Computed values

Within HSE06, InGaAlSb3 (space group Cc, no. 9) is found to have a ΔE_f of -0.25 eV/atom.